{"formula": "orthorhombic Rb-Ca-Pt compound RbCaPt₄", "sg": "Cmmm", "xc": "DFT-r2SCAN", "crystallographic density D_x [g/cm^3]": 11.51, "N(E_F) [per eV per atom]": 0.41}
{"formula": "rhombohedral Li-Sr compound Li₁₇Sr₂", "sg": "R3̄m", "xc": "DFT-PBEsol", "heat of formation [eV per atom]": 0.01}
{"formula": "tetragonal EuOs₄Al₂Si₂ (europium osmium aluminum silicide)", "sg": "I4/mmm", "xc": "DFT-r2SCAN", "incompressibility [GPa]": 176}
{"formula": "2H-PbI₂", "xc": "an optimally tuned hybrid (PBE-based)", "tuned short-range Fock exchange fraction α [%]": 35.2, "spread Ω of the Wannier function used in the optimal tuning [Å²]": 3.67}
{"formula": "K2ReCl6", "sg": "P4/mnc", "xc": "r²SCAN+rVV10", "heat of formation [eV per atom]": -1.64, "observed": "K2ReCl6 (Fm-3m): formation enthalpy = -1333 kJ/mol"}
{"formula": "triclinic Li₄Ca₃Si₂N₆", "sg": "P1̄", "xc": "a fit to the RPA's screening (on r²SCAN's bands)", "screening parameter [Å⁻¹]": 1.37}
{"formula": "monoclinic PSBr₇", "sg": "C2/m", "xc": "r²SCAN+D4", "heat of formation [eV per atom]": -0.18}
{"formula": "cubic perovskite SrSnO₃", "xc": "DFT-HSE06", "heat of formation [eV per atom]": -2.24}
{"formula": "cubic Nb-Mn compound NbMn", "sg": "Pm3̄m", "xc": "DFT-r2SCAN", "shear modulus G [GPa]": 106, "E [GPa]": 277}
{"formula": "rhombohedral Li₈MnO₆ (lithium manganese oxide)", "sg": "R3̄", "xc": "DFT-r2SCAN", "crystallographic density D_x [g/cm^3]": 2.89, "ΔE vs. competing phases [meV/atom]": 31, "E_coh [eV per atom]": 4.25}
{"formula": "tetragonal KNiP (potassium nickel phosphide)", "sg": "P4/nmm", "xc": "r²SCAN+rVV10", "net spin moment [Bohr magnetons per atom]": 0.00}
{"formula": "orthorhombic NaRuF₄ (sodium ruthenium fluoride)", "sg": "Fdd2", "xc": "DFT-r2SCAN", "crystallographic density D_x [g/cm^3]": 4.30, "ΔE vs. competing phases [meV/atom]": 71, "E_coh [eV per atom]": 4.05}